First-principles data

Gd$_2$MnNi$_2$ (Immm, No. 71)
functional: MACE-MPA-0 (machine-learned potential)
remark: doubtful: it relaxed to a cell whose proportions differ from the given one's by over 8%
formation enthalpy: -0.3 eV per atom

Zr$_4$InGa (I422, No. 97)
functional: r2SCAN meta-GGA
formation enthalpy: -0.4 eV per atom

Cd3ZnSTe3 (P3m1)
functional: HSE06 hybrid DFT
formation enthalpy: -0.6 eV per atom

In$_2$SeMoO$_8$ (Cmmm, No. 65)
functional: r2SCAN+D3(BJ)
formation enthalpy: -1.5 eV per atom

W$_3$Ta (Pmm2, No. 25)
functional: DFT-LDA
remark: doubtful: it includes the strain energy of another functional's geometry
formation enthalpy: 0.1 eV per atom

MgSeO$_4$ (I$\bar{4}$, No. 82)
functional: MS0
formation enthalpy: -1.5 eV per atom
observed: MgSeO4 (phase not stated): formation enthalpy -1.673 eV/atom (298 K)

WV$_3$C$_4$ (P$\bar{6}$m2, No. 187)
functional: r2SCAN meta-GGA
formation enthalpy: -0.2 eV per atom

Ga3BP4 (Pmm2)
functional: HSE06 hybrid DFT
formation enthalpy: -0.4 eV per atom

Cu$_2$PtIn (I4/mmm, No. 139)
functional: SCAN
remark: doubtful: it includes the strain energy of another functional's geometry
formation enthalpy: -0.2 eV per atom

CaIn2Se4 (Fd-3m)
functional: r2SCAN+D3(BJ)-ATM
formation enthalpy: -1.1 eV per atom

KNa$_2$YCl$_6$ (R3, No. 146)
functional: r2SCAN meta-GGA
formation enthalpy: -2.4 eV per atom

LaAuNiZn (R3m)
functional: PET-OMat-S (machine-learned potential)
formation enthalpy: -0.5 eV per atom

CdIn$_2$PbO$_6$ (R3, No. 146)
functional: LAK
remark: doubtful: it includes the strain energy of another functional's geometry
formation enthalpy: -1.6 eV per atom

Sc$_2$Zr$_3$N$_4$ (P$\bar{3}$m1, No. 164)
functional: WC
formation enthalpy: -2.1 eV per atom

SnGeSi$_4$ (P3m1, No. 156)
functional: HSE06 hybrid DFT
remark: doubtful: it includes the strain energy of another functional's geometry
formation enthalpy: 0.1 eV per atom

AgSr$_2$Br$_5$ (C2/c, No. 15)
functional: DFT-LDA
remark: doubtful: it includes the strain energy of another functional's geometry
formation enthalpy: -2.1 eV per atom

Sc$_2$AlGaN$_4$ (R3m, No. 160)
functional: DFT-LDA
formation enthalpy: -1.8 eV per atom

W$_7$Cu (C2/m, No. 12)
functional: r2SCAN meta-GGA
formation enthalpy: 0.2 eV per atom

Ca$_2$La$_4$Pd$_3$Pt$_3$ (I4/mmm, No. 139)
functional: r2SCAN meta-GGA
formation enthalpy: -0.9 eV per atom

Mg$_7$S$_3$SeTe$_3$ (R3m, No. 160)
functional: PET-OMat-S (machine-learned potential)
formation enthalpy: -1.1 eV per atom

Hf2GeN (P63/mmc)
functional: r2SCAN+rVV10
formation enthalpy: -1.3 eV per atom

Na$_2$TeF$_6$ (P$\bar{3}$1m, No. 162)
functional: HSE06 hybrid DFT
formation enthalpy: -2.4 eV per atom

TlSbF$_6$ (R$\bar{3}$, No. 148)
functional: r2SCAN+SOC
formation enthalpy: -2.4 eV per atom

AgGaSeTe (I2$_1$2$_1$2$_1$, No. 24)
functional: DFT (PBEsol)
formation enthalpy: -0.3 eV per atom

Hf$_2$N (P$\bar{3}$m1, No. 164)
functional: r2SCAN+SOC
formation enthalpy: -1.4 eV per atom

Cd$_3$In$_3$Bi$_3$SeS$_2$ (Cm, No. 8)
functional: BEEF-vdW
formation enthalpy: -0.2 eV per atom

PtSeS (P2/m, No. 10)
functional: rVV10
formation enthalpy: -0.4 eV per atom

Lu$_2$HfO$_5$ (Cmcm, No. 63)
functional: DFT (PBEsol)
formation enthalpy: -3.6 eV per atom

Rh$_5$Al (P4/mmm, No. 123)
functional: HSE06 hybrid DFT
formation enthalpy: -0.4 eV per atom

Hf$_4$N$_4$SO (Cmmm, No. 65)
functional: r2SCAN meta-GGA
formation enthalpy: -2.1 eV per atom

Li$_2$SrSnSe$_4$ (I$\bar{4}$2m, No. 121)
functional: BLYP
formation enthalpy: -1.3 eV per atom

BaAgSi (P6$_3$/mmc, No. 194)
functional: DFT (PBEsol)
formation enthalpy: -0.3 eV per atom